Compound & Space group & Case & Method & Remark & Result \\
\hline
lithium and indium co-doped ZnO, rocksalt phase, at 4.17% and 4.17% of the cation sites, respectively & - & stress-free, one quasi-random Zn44Li2In2O48 cell & DFT-PBEsol & not checked against measurements & lattice constant a 4.278 Å \\
an adlayer of CHC on Mo/Si-terminated tetragonal MoSi2(110) & - & 1.25 nm² cell & rev-vdW-DF2 & at best metastable in rev-vdW-DF2; lies above a mixture of thinner and denser layers in rev-vdW-DF2 & work function (7.2 per nm²) 4.38 eV; mean Bader charge per adsorbate (7.2 per nm²) -1.10 e \\
Si & - & Se substitutional (Se$_{\mathrm{Si}}$), charge +1, spin 1/2, about Td symmetry, nucleus: Si with 4 Si at 2.36 Å, 5.92 Å from the atom with the most spin, mean of 24 alike & PBEsol on HSE06 geometries & the isotropic part lacks core polarization & isotropic ²⁹Si hyperfine coupling a -3.31 MHz; axial ²⁹Si hyperfine coupling b (A∥ = a + 2b) -0.07 MHz \\
AlF$_2$(ads) → AlF(ads) + F(ads) on the Mo(321) surface & - & - & RPBE//rev-vdW-DF2 & - & activation barrier from the adsorbed reactant 0.12 eV \\
Si3N4 & P63/m & β-Si3N4-type structure, in shear on (0001) along [-12-10], other stresses relaxed & DFT-r2SCAN & - & distance between the Si-N neighbours that the load stretches most (at 17.5% shear strain) 1.746 Å; distance between the Si-N neighbours that the load stretches most (at 21% shear strain) 1.755 Å; distance between the Si-N neighbours that the load stretches most (at 24.5% shear strain) 1.768 Å; distance between the Si-N neighbours that the load stretches most (at 28% shear strain) 1.789 Å; distance between the Si-N neighbours that the load stretches most (at 28.9% shear strain) 1.805 Å \\
bare Cu(111) & - & reaction HfCl4 → HfCl3* + Cl* at a full inhibitor layer of pivalic acid (bound by tBuCOOH → C5H9O2* + ½ H2; 3.4 per nm²), 1.48 nm² cell & r²SCAN+rVV10 & not checked against measurements; the inhibitors move aside, over an unknown barrier & reaction energy (from the separated reactants to the adsorbed products) -1.57 eV \\
polar orthorhombic (Pca21) HfO2 with Ti on 25% of the cation sites & - & stress-free, one quasi-random Hf24Ti8O64 cell & DFT-PBEsol & not checked against measurements & Hill bulk modulus 170 GPa; Hill shear modulus 99 GPa \\
amorphous In-Ga-Zn oxide (In:Ga:Zn = 1:4:1) & - & O atom (neighbours Ga at 1.81 Å (which has 3 O), Zn at 2.00 Å (5 O), Ga at 2.06 Å (5 O); 3.2 Å from the defect) at an O vacancy holding one H (charge 0; as H on metal; the missing O was bonded to 3 Ga; nearest metals Ga at 1.8 Å, Ga at 2.0 Å, Ga at 2.3 Å, In at 2.9 Å and Zn at 3.1 Å) & HSE06 on r²SCAN geometries & a learned potential made the glass; the structure isn't a minimum in HSE06; this form is never the stable one in HSE06 & net s spin on the atom (in its PAW sphere) 0.007 electrons; net p spin on the atom (in its PAW sphere) 0.091 electrons \\
a 5-layer stack of MoSe2 in AbA BcB CaC AbA BcB stacking & - & sites lettered from the bottom, anions in capitals & r²SCAN+rVV10 & not checked against measurements & conduction band minimum relative to the vacuum above (at 0.56 of the way from Γ to K) -4.245 eV; share of the conduction band minimum on layer 1 from the bottom 25 %; share of the conduction band minimum on layer 2 from the bottom 40 %; share of the conduction band minimum on layer 3 from the bottom 25 %; share of the conduction band minimum on layer 4 from the bottom 9 %; share of the conduction band minimum on layer 5 from the bottom 2 % \\
amorphous In-Ga-Zn-O (In:Ga:Zn = 5:1:6) & - & O atom (bonded to 2 In, 1 Ga and 1 Zn; 2.63 Å from the defect) at an O vacancy holding one H (charge -1; as H on metal; the missing O was bonded to 3 In; nearest metals In at 1.9 Å, In at 2.2 Å, In at 2.4 Å, In at 2.5 Å and Ga at 3.6 Å) & DFT-r2SCAN & not checked against measurements; a learned potential made the glass; it may ionize in a larger cell; metals trap two of the electrons, and in HSE06 such forms are almost never as stable as charge +1; includes a lasting rearrangement of the glass; without the cell's charged background, about 0.2 eV higher per unit of positive charge; with the core hole its sign may differ & initial-state O 1s binding-energy shift (relative to its element's mean in the defect-free film) 0.53 eV; initial-state O 1s binding-energy shift (relative to the same atom without the defect) 0.17 eV \\
HfCl$_4$ adsorbate on a bare m-HfO$_2$(001) slab & - & coverage 0.95 per nm², intact & RPA@PBEsol//r²SCAN+rVV10 & not checked against measurements; partly dissociated, with a bond stretched by over 18%; the surface is metastable, as it has a lower form; a bond of the surface opens & adsorption energy (negative if bound) -4.22 eV \\
gaseous MoH2F4⁺ & - & doublet, rearranged, cation of: tetrafluorodihydridomolybdenum & ωB97X-D3(BJ) & - & lowest Hirshfeld spin population on one H atom 0.00; highest Hirshfeld spin population on one H atom 0.01; lowest Hirshfeld spin population on one F atom 0.01; highest Hirshfeld spin population on one F atom 0.12 \\
reaction Ru(acac)2(CO)2* → Ru(acac)2(CO)* + CO* on Al-terminated RuAl(100) precovered with 1.9 acac per nm² & - & 1.61 nm² cell, acac: acetylacetonate & harmonic transition-state theory on rev-vdW-DF2 & this method missed its lab check on clean surfaces' barriers; the barrier may be too high, as the path starts above the reactants' lowest state; the saddle has no imaginary mode on a rigid slab; may be too fast, as any rise to the separated fragments isn't counted & log10 of the forward rate constant in s⁻¹ (200 °C) -2.4; log10 of the forward rate constant in s⁻¹ (300 °C) 0.3; log10 of the forward rate constant in s⁻¹ (400 °C) 2.2 \\
Y substituting for Hf paired with an O vacancy at the 180° domain wall on (100) in polar orthorhombic (Pca2₁) HfO$_2$ & - & with the tetragonal pattern kept and the polar layers in register, charge +1, defect at (0.5, 0, 0.5) and (0.25, -0.25, 0.75) of the non-polar parent's cell, 3-fold O site, one defect per 51 Å² of wall & HSE06 on r²SCAN+rVV10 geometries & not checked against measurements; the wall slides freely from some places; the fixed cell favours places midway through a step; uncorrected for its images' field, which can attract the wall & binding energy to the wall (positive if they attract) 0.450 eV \\
the reaction TaBr5* → TaBr4* + Br* on Al-terminated Al3Ta(110) & - & - & optB88-vdW//rev-vdW-DF2 & this method puts whole depositions too far uphill & reaction energy (each species adsorbed separately) -1.17 eV \\
3C-SiC & - & Pt incorporated on the Si sublattice (Pt$_{\mathrm{Si}}$), charge +2, no free-carrier scattering, 1e20 defects/cm³ & PBEsol (partly with r²SCAN force constants) + T-matrix and Boltzmann transport & the same calculation in r2SCAN missed its lab check on dopants that give free carriers; from a small supercell, whose images affect the defect strongly & lattice thermal conductivity at 300 K (with only the defect's mass change) 162 W/(m K) \\
gas-phase dissociation Mo(allyl)2 → Mo(allyl) + allyl & - & - & B2GP-PLYP-D3(BJ)//ωB97X-D3(BJ) & not checked against measurements; a ground state's spin is unsure & bond dissociation energy at 0 K 3.34 eV \\
free-standing Hf$_{0.5}$Zr$_{0.5}$O$_2$ slab (parent phase: tetragonal P42/nmc, orientation: (101), cation layers: 5) & - & indexed on a 3.6 × 3.6 × 5.2 Å cell, Hf and Zr in alternate planes, with 3 HCl taken up on each face per 45 Å² cell & r²SCAN+rVV10 & not checked against measurements; it may have no barrier to the lower form; sensitive to the arrangement of H; only metastable & mean cation Bader charge in cation layer 1 (counted from the face with the higher vacuum level) 2.65 e; mean cation Bader charge in cation layer 2 (counted from the face with the higher vacuum level) 2.67 e; mean cation Bader charge in cation layer 3 (counted from the face with the higher vacuum level) 2.68 e; mean cation Bader charge in cation layer 4 (counted from the face with the higher vacuum level) 2.67 e; mean cation Bader charge in cation layer 5 (counted from the face with the higher vacuum level) 2.64 e \\
monolayer GaS on a polar monolayer of CuInP2S6 & - & √3×√3 on 1×1 cells, rotated by 30°, the polar layer strained to fit, the polar layer's dipole towards GaS, which lies on its side with the Cu & HSE06 on r²SCAN+rVV10 geometries & not checked against measurements & theoretical band gap 2.69 eV \\
4-layer stack of InSe in AbbA BccB AbbA BaaB stacking & - & sites lettered from the bottom, anions in capitals & DFT (LDA) & not checked against measurements & spacing between the facing atomic planes of layers 1 and 2 (from the bottom) 2.866 Å; spacing between the facing atomic planes of layers 2 and 3 (from the bottom) 2.870 Å; spacing between the facing atomic planes of layers 3 and 4 (from the bottom) 2.951 Å \\
amorphous ternary oxide containing gallium and zinc in a mole ratio of 5 to 1 & - & Ga atom (bonded to 4 O; 2.91 Å from the defect) at interstitial H (charge -1; as a hydroxyl; nearest metals Ga at 2.4 Å, Ga at 2.4 Å, Zn at 2.9 Å, Ga at 2.9 Å and Ga at 3.3 Å) & DFT-r2SCAN & not checked against measurements; a learned potential made the glass; metals trap two of the electrons, and in HSE06 such forms are almost never as stable as charge +1; without the cell's charged background, about 0.2 eV higher per unit of positive charge; with the core hole its sign may differ & initial-state Ga 1s binding-energy shift (relative to its element's mean in the defect-free film) 0.10 eV; initial-state Ga 1s binding-energy shift (relative to the same atom without the defect) 0.13 eV \\
CH3C(C)NH2 adsorbed on Rh(111) & - & - & r²SCAN+rVV10//rev-vdW-DF2 & the same calculation in rev-vdW-DF2 missed its lab check; the slab's lower magnetic state isn't used & formation energy (against CH4(g), NH3(g) and H2(g)) 2.16 eV \\
C$_2$H$_4$ on an otherwise clean Ta(110) surface & - & coverage 0.81 per nm², intact & rev-vdW-DF2 & at best metastable, as a reacted form is lower in r2SCAN+rVV10 & shortest bond from adsorbate C to surface Ta 2.27 Å \\
AlAs & - & Sr incorporated on the Al sublattice (Sr$_{\mathrm{Al}}$) & DD-RSH-CAM & this method missed its lab check & highest stable charge 1 e; lowest stable charge -1 e \\